Calculated properties

| Formula | Space group | System | Theory | on-site force constant of K along the softest direction [eV/Å²] | K self-force constant in the principal direction of intermediate stiffness [eV/Å²] | on-site IFC of K (stiffest axis) [eV/Å²] |
|---|---|---|---|---|---|---|
| IGZO | #160 | substitutional potassium on the indium site, ordered host, defect in charge state -2 | r2SCAN | 3.7 | 9.5 | 9.5 |